Simulation summary

optB88-vdW//rev-vdW-DF2 run on reaction Mo(N(CH3)2)3(NH2)* → Mo(N(CH3)2)3(NH)* + H* on Mo/N-terminated β-Mo2N(001) (remark: the same calculation in rev-vdW-DF2 missed its lab check) finished: activation energy from the adsorbed reactant = 0.93 eV
rev-vdW-DF2 run on scission of SiF2N(CH3)2* into SiFN(CH3)2* and F* on Si-terminated MnP-type RhSi(011) (cell axes ordered b < a < c) (remark: this method missed its lab check) finished: activation energy from the adsorbed reactant = 0.62 eV
optB88-vdW//rev-vdW-DF2 run on elementary step c-[CHCHCHCHCHCHCHCH]* → CHCHCHCHCHCHCHCH* on Cu(111) (remark: the same calculation in rev-vdW-DF2 missed its lab check; only an estimate, as no saddle converged) finished: activation energy from the adsorbed reactant = 2.12 eV, apparent activation barrier, referenced to the gas-phase reactant = 0.40 eV
r²SCAN+rVV10//rev-vdW-DF2 run on reaction cyclo[C(CH3)(SiH3)CHCHCHCH]* → (MeCp)* + SiH3* on Sc/Si-terminated ScSi(010) (axes c < a < b) (remark: the same calculation in rev-vdW-DF2 missed its lab check; the program warned about an electronic state; it probably has a faster way to split) finished: activation energy from the adsorbed reactant = 0.48 eV, apparent activation barrier, referenced to the gas-phase reactant = -1.74 eV